First-principles data

Task: estimate the r2SCAN result for Ba6Au3F (barium gold fluoride) [Cmc21].
Answer: nearest neighbours (Ba–F) 2.64 Å and nearest neighbours (Ba–Au) 3.28 Å

Task: estimate the r2SCAN result for La7Ir3 [P63mc].
Answer: nearest neighbours (La–Ir) 2.89 Å

Task: estimate the r2SCAN result for KLiSiP2 [C2/m].
Answer: nearest neighbours (Si–P) 2.23 Å, nearest neighbours (Li–P) 2.38 Å and nearest neighbours (K–P) 3.29 Å

Q: What does r²SCAN+U give for Sr2YNi2GaO7 [Ima2]?
A: The nearest neighbours (Ga–O) is 1.83 Å, the nearest neighbours (Ni–O) is 1.98 Å, the nearest neighbours (Y–O) is 2.32 Å and the nearest neighbours (Sr–O) is 2.48 Å.

Task: estimate the r2SCAN result for Zr4CuP [P4/mcc].
Answer: nearest neighbours (Cu–Cu) 2.68 Å, nearest neighbours (P–P) 2.68 Å and nearest neighbours (Zr–P) 2.77 Å

Task: estimate the r2SCAN result for RbK3Mg2Ge2 [Pm].
Answer: nearest neighbours (Mg–Ge) 2.60 Å, nearest neighbours (K–Ge) 3.63 Å, nearest neighbours (Rb–K) 3.64 Å and nearest neighbours (K–K) 3.65 Å

Q: What does r2SCAN give for Sc2AuC (scandium gold carbide) [P63/mmc]?
A: The nearest neighbours (Sc–C) is 2.30 Å and the nearest neighbours (Sc–Au) is 2.90 Å.

Task: estimate the r2SCAN result for RbCaZrF7 (rubidium calcium zirconium fluoride) [Cmcm].
Answer: nearest neighbours (Zr–F) 2.02 Å, nearest neighbours (Ca–F) 2.26 Å and nearest neighbours (Rb–F) 2.97 Å

Q: What does r²SCAN+rVV10 give for C16H12N4O2S [P-1]?
A: The nearest neighbours (C–H) is 1.08 Å, the nearest neighbours (C–C) is 1.22 Å, the nearest neighbours (O–N) is 1.23 Å, the nearest neighbours (C–N) is 1.34 Å and the nearest neighbours (N–S) is 1.61 Å.

Task: estimate the r²SCAN+rVV10 result for Cs2PdAt6 [Fm-3m].
Answer: nearest neighbours (Pd–At) 2.81 Å and nearest neighbours (Cs–At) 4.07 Å

Task: estimate the r2SCAN result for CoMn2S4 (cobalt manganese sulfide) [Imma].
Answer: nearest neighbours (Co–S) 2.29 Å and nearest neighbours (Mn–S) 2.36 Å

Q: What does r²SCAN+U give for Ag3MnBr2F6 [C2/m]?
A: The nearest neighbours (Mn–F) is 1.81 Å, the nearest neighbours (Ag–F) is 2.46 Å and the nearest neighbours (Ag–Br) is 2.58 Å.